Computed values

## Na2O (Fm-3m)
TASK results
calculated VBM–CBM gap: 4.43 eV

## hexagonal Sc3In (P63/mmc)
HSE06 results
mean density of states in a window of roughly ±0.2 eV centred on E_F: 1.230 states/eV per atom

## Pt3MgO8 (R-3m, #166)
LDA results
remark: doubtful: it includes the strain energy of another functional's geometry
formation enthalpy: -1.06 eV/atom

## Ge3C (P3m1, #156), under biaxial strain of -2.4% in the (10-10) plane
PBEsol results
remark: doubtful
orientation-averaged ρλ product: 29.08 10⁻¹⁶ Ω m²